First-principles data

Within r2SCAN meta-GGA, a Zn atom (bonded to 4 O; 3.49 Å from the defect) at an O vacancy (charge +2; the missing O was bonded to 1 Ga and 2 Zn; nearest metals Zn at 1.8 Å, Zn at 1.8 Å, Ga at 2.9 Å, Zn at 3.1 Å and Zn at 3.5 Å) in amorphous Ga-Zn oxide (Ga:Zn = 1:5) (remark: not checked against measurements; a learned potential made the glass; without the cell's charged background, about 0.2 eV higher per unit of positive charge; with the core hole its sign may differ) is found to have a Zn 1s XPS binding energy shift (initial-state approximation) referenced to the mean of all Zn sites in the defect-free film of -0.19 eV and an initial-state contribution to the Zn 1s binding energy shift, referenced to the same atom with no defect present of 0.08 eV.